Simulation summary

We ran DFT-r2SCAN on PtIn5 (I4/mcm) and found that its width of the hyperbolic region is 0.00 eV and its mean ε2 over 800–2500 nm (interband only, no Drude term) is 62.
We ran DFT-r2SCAN on La3Au8Sn3 (Immm) and found that its DOS at E<sub>F</sub> with SOC is 0.42 per eV per atom.
We ran r2SCAN shifted to the HSE06 gap on K<sub>4</sub>ZnSi<sub>2</sub>O<sub>7</sub> (#2) and found that its E<sub>onset</sub> (direct absorption, α = 1/μm) is 5.64 eV, its calculated blueshift of the absorption onset from the bandgap is 1.14 eV, its E<sub>onset</sub> (direct absorption, α = 10/μm) is 6.58 eV, its direct absorption coefficient at 589 nm is 0.00 per μm and its limiting efficiency of a 0.5-micrometre-thick solar cell based on the direct absorption spectrum is 0.0 %.
When La<sub>2</sub>Pd<sub>4</sub>CuZn<sub>3</sub> (#115) is calculated with DFT-r2SCAN, the Cu 3d orbital occupancy per atom is 9.8, the centroid of the occupied Cu 3d PDOS (E<sub>F</sub> = 0) is -2.65 eV, the Zn 3d orbital occupancy per atom is 10 and the centroid of the occupied Zn 3d PDOS (E<sub>F</sub> = 0) is -7.35 eV.
We ran r2SCAN+rVV10 on C<sub>8</sub>H<sub>5</sub>CuN<sub>7</sub>O<sub>2</sub> (#2) and found that its density of states effective mass of holes is 12 m₀, its N<sub>v</sub> at 300 K is 1e+21 per cm³, its E(VB) − E(VB−1) in the spin channel of the valence-band maximum is 0.16 eV and its depth of the opposite-spin valence-band top below the VBM is 0.00 eV.
We ran DFT-r2SCAN on Ni<sub>3</sub>Au<sub>5</sub> (#65) and found that its ρλ along the worst axis is 16.3 ×10⁻¹⁶ Ω m².
When Hg<sub>2</sub>VF<sub>8</sub> (#12) is calculated with r2SCAN+U, the m<sub>e</sub>* (DOS) is 3.8 m₀, the conduction-band effective DOS at 300 K is 1.9e+20 per cm³, the energy difference from the first conduction band to the next with the same spin is 0.04 eV, the effective mass of holes is 30 m₀, the density of states effective mass of holes is 14 m₀ and the N<sub>v</sub> at 300 K is 1.3e+21 per cm³.
We ran DFT-r2SCAN on CuAuSi (#216) and found that its imaginary part of the dielectric constant due to interband transitions at 0.5 eV is 35, its imaginary part of the dielectric constant due to interband transitions at 0.75 eV is 33, its imaginary part of the dielectric constant due to interband transitions at 1 eV is 10, its imaginary part of the dielectric constant due to interband transitions at 1.25 eV is 4.7, its imaginary part of the dielectric constant due to interband transitions at 1.5 eV is 2.7 and its imaginary part of the dielectric constant due to interband transitions at 2 eV is 1.1.
When NiU<sub>3</sub>O<sub>10</sub> (#2) is calculated with r2SCAN+U, the m<sub>e</sub>* (DOS) is 23 m₀, the conduction-band effective DOS at 300 K is 2.7e+21 per cm³, the energy difference from the first conduction band to the next with the same spin is 0.03 eV, the effective mass of holes is 7.4 m₀, the density of states effective mass of holes is 11 m₀ and the N<sub>v</sub> at 300 K is 9.4e+20 per cm³.
When MgTeO<sub>4</sub> (#14) is calculated with DFT-r2SCAN, the C<sub>11</sub> is 235 GPa, the C<sub>12</sub> is 94.6 GPa, the C<sub>13</sub> is 89.5 GPa, the C<sub>22</sub> is 208 GPa, the C<sub>23</sub> is 108 GPa and the C<sub>33</sub> is 327 GPa.
We ran DFT-r2SCAN on V<sub>4</sub>ZnGeN<sub>2</sub> (#187) (remark: metallic, and in good metals electrons carry most of the heat) and found that its ratio of bulk to shear moduli (K/G) is 1.38, its longitudinal sound velocity v<sub>L</sub> is 6.39 km/s, its v<sub>t</sub> is 3.88 km/s, its average acoustic velocity is 4.29 km/s, its T<sub>D</sub> is 561 K and its minimum lattice contribution to the thermal conductivity is 1.5 W/mK.
When PtAlTeO<sub>6</sub> (#102) is calculated with DFT-r2SCAN, the plasma frequency is 2.18 eV, the RMS Fermi velocity is 2.75 ×10⁵ m/s, the figure of merit ρ<sub>0λ</sub> is 29.9 ×10⁻¹⁶ Ω m², the smallest principal plasma frequency is 1.09 eV, the plasma frequency along the direction where it is highest is 2.55 eV and the figure of merit ρλ along the optimal transport axis is 21.8 ×10⁻¹⁶ Ω m².
When K<sub>5</sub>AuSb<sub>2</sub> (#166) is calculated with r2SCAN+rVV10, the conduction-band effective mass parallel to the ab plane is 0.81 m₀ and the electron effective mass along c is 0.76 m₀.
When Cs3K2HgF9 (P-3m1) is calculated with r2SCAN shifted to the HSE06 gap, the refractive index at 589 nm (E ⊥ c) is 1.17 and the c-axis refractive index at 589 nm is 1.13.
We ran r2SCAN+U on ZnV<sub>4</sub>(PO<sub>4</sub>)<sub>6</sub> (#2) and found that its distance to the convex hull is 34 meV atom⁻¹ and its mass density is 3.47 g/cm3.
When TbHoO<sub>2</sub>(CN<sub>2</sub>) (#156) is calculated with DFT-r2SCAN, the minimum C–N interatomic distance is 1.23 Å, the minimum Ho–O interatomic distance is 2.22 Å and the minimum Tb–O interatomic distance is 2.23 Å.